Computed values

eta-Ti₄Ni₂N | r²SCAN | reflectance (450 nm): 56 % | reflectance (550 nm): 46 % | reflectance (633 nm): 46 % | reflectance (650 nm): 47 %
YMn3Ni2 [Cmmm] | r²SCAN | reflectance (450 nm): 51 % | reflectance (550 nm): 54 % | reflectance (633 nm): 56 % | reflectance (650 nm): 56 %
tetragonal TaW₂ [#139] | r²SCAN | reflectance (450 nm): 52 % | reflectance (550 nm): 53 % | reflectance (633 nm): 57 % | reflectance (650 nm): 58 %
orthorhombic Ag₂Au₅Ga [#55] | r²SCAN | reflectance (450 nm): 61 % | reflectance (550 nm): 74 % | reflectance (633 nm): 79 % | reflectance (650 nm): 80 %
YMn2Ga2C [P4/mmm] | r²SCAN | reflectance (450 nm): 46 % | reflectance (550 nm): 53 % | reflectance (633 nm): 56 % | reflectance (650 nm): 56 %
orthorhombic Sr₂CuSn₃ [#69] | r²SCAN | reflectance (450 nm): 45 % | reflectance (550 nm): 50 % | reflectance (633 nm): 48 % | reflectance (650 nm): 48 %
AgIn [C2/m] | r²SCAN | reflectance (450 nm): 77 % | reflectance (550 nm): 74 % | reflectance (633 nm): 78 % | reflectance (650 nm): 78 %
tetragonal Ti₂IrPd [#123] | r²SCAN | reflectance (450 nm): 52 % | reflectance (550 nm): 49 % | reflectance (633 nm): 55 % | reflectance (650 nm): 57 %
hexagonal CaGdNi₂P₂ [#194] | r²SCAN | reflectance (450 nm): 38 % | reflectance (550 nm): 47 % | reflectance (633 nm): 46 % | reflectance (650 nm): 46 %
orthorhombic Y₃Ag₄Ge₂Si₂ [#71] | r²SCAN | reflectance (450 nm): 46 % | reflectance (550 nm): 47 % | reflectance (633 nm): 47 % | reflectance (650 nm): 47 %
tetragonal Ca₂Pd₃CuSi₄ [#115] | r²SCAN | reflectance (450 nm): 53 % | reflectance (550 nm): 66 % | reflectance (633 nm): 70 % | reflectance (650 nm): 70 %
tetragonal TiVSi₂As₂ [#99] | r²SCAN | reflectance (450 nm): 53 % | reflectance (550 nm): 52 % | reflectance (633 nm): 52 % | reflectance (650 nm): 51 %
orthorhombic CePt [#63] | r²SCAN | reflectance (450 nm): 49 % | reflectance (550 nm): 45 % | reflectance (633 nm): 41 % | reflectance (650 nm): 41 %
Ag4Zn8Ge [Pmm2] | r²SCAN | reflectance (450 nm): 70 % | reflectance (550 nm): 76 % | reflectance (633 nm): 76 % | reflectance (650 nm): 76 %
orthorhombic BaSn [#63] | r²SCAN | reflectance (450 nm): 48 % | reflectance (550 nm): 42 % | reflectance (633 nm): 42 % | reflectance (650 nm): 42 %
rhombohedral Ca₃Ni₆PdB₂ [#166] | r²SCAN | reflectance (450 nm): 51 % | reflectance (550 nm): 52 % | reflectance (633 nm): 55 % | reflectance (650 nm): 57 %